Task: estimate the r²SCAN+rVV10 result for Ni substituting for Au (10-fold site) in MgAu5As (P4/mmm) (1 in 20).
Answer: DOS within ~0.4 eV of EF 0.351 states/eV per atom

Task: estimate the r2SCAN meta-GGA result for a substitutional Hf atom (HfCo) in hcp Co (1 in 36) (remark: doubtful).
Answer: total spin moment per cell 59.49 μB

Q: What does rVV10 give for InAlS3 (C2/m)?
A: The direction-averaged hole mass mh (harmonic mean) is 1.587 m_0, the VRH shear modulus G is 14.90 GPa, the VRH Young's modulus is 38.65 GPa and the ν_VRH is 0.297.

Q: What does DFT (PBEsol) give for AgSbTe (C2/m)?
A: The volume per atom is 26.7 Å^3/atom.

Q: What does DFT (PBEsol) give for tetragonal In4GaAsSb4(100) (I-4m2) (4.5 Å film)?
A: The ionization potential is 4.77 eV.

Q: What does DFT-LDA give for tetragonal lanthanum antimonide LaSb(110) (P4/mmm) (8.8 Å film) (remark: doubtful)?
A: The DOS within ~0.2 eV of EF is 0.546 states/eV per atom.

Q: What does r2SCAN meta-GGA give for the neutral P vacancy (VP) (next to 6 Ru and 3 Zr) in trigonal zirconium ruthenium phosphide ZrRuP (P31m) (27-atom cell)?
A: The DOS within ~0.4 eV of EF is 0.425 states/eV per atom.

Task: estimate the WC result for monoclinic RbKMoCl4Br2 (C2).
Answer: calculated band gap 0.00 eV

Q: What does vdW-DF2 give for a Si dopant on a P site (SiP) in rhombohedral Al8PAs7 (R3) (1 in 4) (remark: doubtful)?
A: The total spin moment per cell is 0.250 μB and the largest on-site spin moment is 0.069 μB.

Q: What does r2SCAN meta-GGA give for a Se dopant on a Cl site (SeCl) in monoclinic NaO2Cl (C2/c) (1 in 6)?
A: The total spin moment per cell is 1 μB and the largest on-site spin moment is 0.173 μB.

Q: What does DFT (PBEsol) give for tetragonal intermetallic BaIn6Al2 (P4/mmm)?
A: The crystallographic density Dx is 6.285 g/cm³, the average distance from each atom to its closest neighbor is 2.975 Å, the lattice parameter along the a axis is 4.648 Å, the unit-cell parameter c is 10.77 Å and the Al–neighbour distance averaged over the 5 closest atoms is 2.810 Å.

Q: What does HSE06 hybrid DFT give for a (100) surface slab of intermetallic Pd8Au3 (about 8 Å thick ({510} on the underlying cubic axes))?
A: The vacuum work function is 5.05 eV.

Q: What does DFT (PBEsol) give for the neutral S vacancy (VS) in rhombohedral scandium sulfide Sc3S2 (R-3m) (35-atom cell, Sc-rich)?
A: The defect formation enthalpy ΔHf is 0.16 eV.

Task: estimate the DFT (PBEsol) result for orthorhombic Pt5PdGe2Si (Amm2).
Answer: incompressibility 218 GPa

Q: What does optPBE-vdW give for tetragonal intermetallic Hf3Zn2 (P4/mmm) (remark: doubtful: it includes the strain energy of another functional's geometry)?
A: The formation energy is -0.15 eV atom⁻¹.

Q: What does DFT (PBEsol) give for orthorhombic intermetallic Y3Sn7(100) (Cmmm) (6.5 Å film) (remark: doubtful: the cells may differ in a second way, such as a distortion that only some of them made, so their differences needn't come from the stated change)?
A: The surface energy γ is 0.99 J/m2.